Calculated properties

When neutral Li on the In site (LiIn) in AgInLi$_{2}$ in #216 (32-atom supercell) is calculated with DFT (PBEsol), the mean density of states in a window of roughly ±0.4 eV centred on E$_{F}$ is 0.316 states/eV per atom.
We ran WC on In on the Zn site (In$_{\mathrm{Zn}}$) (8-fold site) in V$_{4}$Zn$_{5}$ in #139 (In doping level: 6.67%) (remark: doubtful: the average over energy may be far from the value at the Fermi level itself, and can even change the other way) and found that its mean density of states in a window of roughly ±0.4 eV centred on E$_{F}$ is 0.622 states/eV per atom.
We ran r2SCAN meta-GGA on a neutral Sc vacancy (VSc) in CoFeScTa in #99 (32-atom supercell) and found that its mean density of states in a window of roughly ±0.4 eV centred on E$_{F}$ is 0.551 states/eV per atom, its spin polarisation of the electronic states near the Fermi level is 32.95 %, its M$_{tot}$ per cell is 7.064 μB and its maximum local spin moment is 1.236 μB.
We ran DFT (PBEsol) on the neutral O self-interstitial (O$_{\mathrm{i}}$) in Cu$_{4}$O$_{3}$ in #141 (28-atom supercell) and found that its mean density of states in a window of roughly ±0.4 eV centred on E$_{F}$ is 0.559 states/eV per atom, its spin polarisation of the electronic states near the Fermi level is 1.02 % and its maximum local spin moment is 0.195 μB.
We ran DFT (PBEsol) on Na on the Li site (NaLi) in Co$_{2}$LiO$_{4}$ in #74 (1 in every 4 substituted) and found that its mean density of states in a window of roughly ±0.4 eV centred on E$_{F}$ is 0.591 states/eV per atom, its M$_{tot}$ per cell is 0.001 μB and its maximum local spin moment is 2.324 μB.
We ran TPSS on AgAuPd$_{2}$Sn$_{2}$ in #164 and found that its mean density of states in a window of roughly ±0.4 eV centred on E$_{F}$ is 0.302 states/eV per atom.
We ran DFT (PBE) on InPd$_{2}$Sr$_{2}$ in #15 and found that its mean density of states in a window of roughly ±0.4 eV centred on E$_{F}$ is 0.475 states/eV per atom.
When Ag on the Au site (AgAu) in AuInSn$_{2}$ in #99 (Ag doping level: 25%) is calculated with RPBE (remark: doubtful), the mean density of states in a window of roughly ±0.4 eV centred on E$_{F}$ is 0.411 states/eV per atom.
When Pb substituting for Bi in CsBi2 in Fd-3m (1 in 16) is calculated with DFT-LDA, the mean density of states in a window of roughly ±0.4 eV centred on E$_{F}$ is 0.466 states/eV per atom.
We ran DFT (PBE) on Ag$_{5}$CoPd$_{3}$Sn$_{3}$ in #156 and found that its mean density of states in a window of roughly ±0.4 eV centred on E$_{F}$ is 0.564 states/eV per atom, its spin polarisation of the electronic states near the Fermi level is -46.19 % and its maximum local spin moment is 1.740 μB.
We ran DFT (PBE) on a neutral C vacancy (next to 4 Si) in GeSi3C3Sn in P3m1 (32-atom cell) and found that its mean density of states in a window of roughly ±0.4 eV centred on E$_{F}$ is 0.166 states/eV per atom.
We ran DFT-LDA on B on the C site (BC) in CGeSi$_{2}$ in #186 (1 in every 8 substituted) and found that its mean density of states in a window of roughly ±0.4 eV centred on E$_{F}$ is 0.159 states/eV per atom.